DFT results

We ran HSE06 on a H–H defect pair (H_i–H_i) in aluminium nitride (charge -1, spin 1/2, about C3v symmetry, nucleus: N with 4 Al at 1.84 to 1.92 Å, 2.14 Å from the atom with the most spin, mean of 3 alike) (remark: this charge is never the stable one) and found that its a_iso(¹⁴N) is 19.4 MHz, its b(¹⁴N) in A∥ = a + 2b is 4.67 MHz, its quadrupolar coupling constant C_Q for nitrogen-14 is -0.53 MHz, its EFG asymmetry parameter η is 0.74, its ∫(ρ↑ − ρ↓) dV over the atom's Voronoi cell is 0.085 electrons and its s-projected spin magnetization within the atom's PAW sphere is 0.008 electrons. We ran PBEsol on HSE06 geometries on an O–H defect pair (O_N–H_i) in disilicon dinitride oxide (#36) (charge +1, spin 1/2, about C1 symmetry, nucleus: N with 3 Si at 1.69 to 1.75 Å, 2.53 Å from the atom with the most spin) (remark: this charge is never the stable one) and found that its a_iso(¹⁴N) is 7.00 MHz, its b(¹⁴N) in A∥ = a + 2b is 2.13 MHz, its quadrupolar coupling constant C_Q for nitrogen-14 is -2.13 MHz and its ∫(ρ↑ − ρ↓) dV over the atom's Voronoi cell is 0.037 electrons.